Computed values

| formula | space group | functional | compression modulus [GPa] |
|---|---|---|---|
| Y₂Bi₁₂SnRuO₂₄ | R-3, no. 148 | r2SCAN meta-GGA | 63 |
| Li₃CuGaAl₃Ge₈N₁₆ | P1, no. 1 | r2SCAN meta-GGA | 171 |